With r²SCAN+D3(BJ), we obtain for a two-dimensional crystal of SrBi2O4 [R-3m] (1 ML) an electron affinity χ of 1.40 eV. With PET-OMat-S (machine-learned potential), we obtain for V substituting for Fe in FePt3 [P4/mmm] (1 in 8) a substitution energy of -1.04 eV. With HISS, we obtain for a neutral vacancy on the germanium sublattice (V(Ge)) (site 2 of 5) in Ge5Si5C2 [P1] (48-atom supercell) an electronic density of states near the Fermi level (within about 0.4 eV) of 0.116 states/eV per atom. With PET-OMAD-S (machine-learned potential), we obtain for BeZn2SeTe2 [P3m1] a formation energy per atom of -0.47 eV/atom. Calculations on Sc2Te3 [R-3c] with PBEsol yield a length of lattice vector a of 7.144 Å, a cell parameter along the c axis of 19.80 Å, a density of 5.382 g/cc, a nearest-neighbor distance averaged over all atoms of 2.872 Å and a min. internuclear distance of 2.872 Å. As measured, Sc2Te3 (hexagonal) has a density of 5.29 g/cm³ (298 K). Calculations on the (010) surface of HfTi2CrC4 [C2/m] (6.1 Å film) with r²SCAN yield a γ_surf of 3.20 J/m². With PBEsol, we obtain for Co13Au2Ni12 [Cm] (two solute atoms near each other) an electronic density of states near the Fermi level (within about 0.4 eV) of 1.092 states/eV per atom, a spin polarisation of the electronic states near the Fermi level of -64.00 %, a M_tot per cell of 28.44 Bohr magnetons, a maximum site-projected spin moment of 1.721 Bohr magnetons and a pair interaction energy (negative = attractive) of 0.040 eV. Calculations on a vanadium-for-tantalum substitution in 1T-TaS2 [P-3m1] (1-in-9 replacement) with LDA (remark: doubtful: it includes the strain energy of another functional's geometry) yield a substitution energy of 0.61 eV. Calculations on a neutral vacancy on the carbon sublattice (V(C)) in Hf3NbCN2 [Imm2] (relative to the pure elements, supercell of 35 atoms) with r²SCAN-L (remark: doubtful: it includes the strain energy of another functional's geometry) yield an E_f of 1.36 eV. Calculations on Ti3Se4 [P63/m] with HSE06 yield an electronic density of states near the Fermi level (within about 0.4 eV) of 0.360 states/eV per atom. With PBEsol, we obtain for EuCuGa2 [Cmcm] a density of 7.860 g/cc, a nearest-neighbor distance averaged over all atoms of 2.615 Å, a length of lattice vector a of 4.057 Å, a lattice parameter b of 10.90 Å, a cell parameter along the c axis of 6.783 Å and an average nearest-neighbor distance around Eu (CN = 19) of 3.418 Å. With MS0, we obtain for a slab model of the (110) surface of Ba2AuSb (ca. 12 Å thick, in the ordered crystal's own setting, outermost Sb sites occupied by P) an electron affinity χ of 2.15 eV.